Calculations on monoclinic InAsSe [C2/m] with r2SCAN+rVV10 yield a crystallographic density Dx of 5.52 g/cm³, a signed distance to the hull of all other phases (positive above) of 102 meV atom⁻¹ and an E_coh of 3.16 eV atom⁻¹.
Calculations on hexagonal BaZnPb [P6_3/mmc] with vdW-DF3-opt2 yield a crystallographic density Dx of 6.99 g/cm³, a signed distance to the hull of all other phases (positive above) of 16 meV atom⁻¹ and an electronic DOS g(EF) of 0.16 per eV per atom.
With HSE, we obtain for rhombohedral Sc2SiTe [R-3m] a crystallographic density Dx of 4.43 g/cm³ and a signed distance to the hull of all other phases (positive above) of 41 meV atom⁻¹.
As measured, BiPdSe (padmaite, P213) has a density of 9.86 g/cm³ (calculated from X-ray cell). Calculations on cubic BiPdSe [F-43m] with r2SCAN+rVV10 yield a crystallographic density Dx of 9.40 g/cm³, a signed distance to the hull of all other phases (positive above) of 173 meV atom⁻¹, an E_coh of 3.45 eV atom⁻¹ and an electronic DOS g(EF) of 0.28 per eV per atom.
Calculations on monoclinic CaGd2Te4 [C2/m] with r²SCAN yield a crystallographic density Dx of 5.71 g/cm³, a signed distance to the hull of all other phases (positive above) of 2 meV atom⁻¹ and an E_coh of 4.48 eV atom⁻¹.
With r²SCAN, we obtain for rhombohedral Th3UN6 [R-3] a crystallographic density Dx of 9.84 g/cm³, a signed distance to the hull of all other phases (positive above) of -69 meV atom⁻¹ and an E_coh of 7.03 eV atom⁻¹.
With HSE, we obtain for cubic Sc3AsTe3 [I4_132] a crystallographic density Dx of 5.25 g/cm³ and a signed distance to the hull of all other phases (positive above) of 23 meV atom⁻¹.
With r2SCAN+rVV10, we obtain for orthorhombic IrBi2 [Pnnm] a crystallographic density Dx of 13.50 g/cm³, a signed distance to the hull of all other phases (positive above) of 26 meV atom⁻¹, an E_coh of 4.26 eV atom⁻¹ and an electronic DOS g(EF) of 0.36 per eV per atom.
With r²SCAN, we obtain for orthorhombic Sc3AlSi2 [Immm] a crystallographic density Dx of 3.22 g/cm³, a signed distance to the hull of all other phases (positive above) of 41 meV atom⁻¹, an E_coh of 4.89 eV atom⁻¹ and an electronic DOS g(EF) of 0.55 per eV per atom.
Calculations on μ-Ta6Fe7 with r²SCAN yield a crystallographic density Dx of 13.21 g/cm³, a signed distance to the hull of all other phases (positive above) of -4 meV atom⁻¹, an E_coh of 6.28 eV atom⁻¹ and an electronic DOS g(EF) of 0.78 per eV per atom.
Measurements on Cu5V2O10 (stoiberite, P21/c) find a density of 4.96 g/cm³ (calculated from X-ray cell). With r2SCAN+U, we obtain for triclinic Cu5V2O10 [P-1] a crystallographic density Dx of 4.88 g/cm³ and a signed distance to the hull of all other phases (positive above) of 12 meV atom⁻¹.
Experiment gives CsBaBr3 (phase not stated) a density of 3.8 g/cm³ (single crystal, Eu-doped). With r2SCAN+rVV10, we obtain for CsBaBr3 [R3c] a crystallographic density Dx of 3.72 g/cm³, a signed distance to the hull of all other phases (positive above) of 84 meV atom⁻¹ and an E_coh of 3.75 eV atom⁻¹.
Calculations on Ac3InS6 [Cmc21] with r2SCAN+rVV10 yield a crystallographic density Dx of 5.63 g/cm³, a signed distance to the hull of all other phases (positive above) of 16 meV atom⁻¹ and an E_coh of 5.36 eV atom⁻¹.
With r²SCAN, we obtain for orthorhombic NiPtSi2 [Pmc2_1] a crystallographic density Dx of 9.56 g/cm³, a signed distance to the hull of all other phases (positive above) of 8 meV atom⁻¹, an E_coh of 5.50 eV atom⁻¹ and an electronic DOS g(EF) of 0.22 per eV per atom.
With GGA-PBEsol, we obtain for tetragonal ordered In0.5Ga0.5Bi [I-42d] a crystallographic density Dx of 7.22 g/cm³, a signed distance to the hull of all other phases (positive above) of 61 meV atom⁻¹ and an electronic DOS g(EF) of 0.10 per eV per atom.
Experiment gives Ta3B2 (P4/mbm) a density of 15 g/cm³ (X-ray). Calculations on tetragonal Ta3B2 [P4/mbm] with r2SCAN+rVV10 yield a crystallographic density Dx of 15.01 g/cm³, a signed distance to the hull of all other phases (positive above) of -35 meV atom⁻¹, an E_coh of 8.28 eV atom⁻¹ and an electronic DOS g(EF) of 0.24 per eV per atom.